Simulation summary

Compound, Symmetry, Functional, net spin moment [μ_B/atom]
K2CrH2O, "Immm, #71", r2SCAN meta-GGA, 0.00